Computed values

Ag4MgCa in F-43m by r2SCAN+D3(BJ) => D(E) averaged from about 0.4 eV below to about 0.4 eV above E_F 0.450 states/eV per atom
Ag4Pd2Ca in I4/mmm, neutral silver antisite on the palladium site, 28-atom cell by PBEsol => D(E) averaged from about 0.4 eV below to about 0.4 eV above E_F 0.328 states/eV per atom
InZr3 in P6_3/mmc by PBEsol (remark: doubtful: the average over energy may be far from the value at the Fermi level itself, and can even change the other way) => D(E) averaged from about 0.4 eV below to about 0.4 eV above E_F 0.923 states/eV per atom
Sc4AsTe3 in Cmmm, antimony atom occupying an arsenic lattice site, 1 in 4 by PBEsol => D(E) averaged from about 0.4 eV below to about 0.4 eV above E_F 0.580 states/eV per atom
Zn6AuPd2 in P-62m, neutral missing palladium atom, 27-atom cell by r2SCAN => D(E) averaged from about 0.4 eV below to about 0.4 eV above E_F 0.313 states/eV per atom
VTaN in P3m1 by HSE06 => D(E) averaged from about 0.4 eV below to about 0.4 eV above E_F 0.377 states/eV per atom
Ta2ZrBa3O9 in P4/mmm by HSE06 => D(E) averaged from about 0.4 eV below to about 0.4 eV above E_F 0.157 states/eV per atom
InAl2Cu3Y3 in Amm2 by AM05 => D(E) averaged from about 0.4 eV below to about 0.4 eV above E_F 0.543 states/eV per atom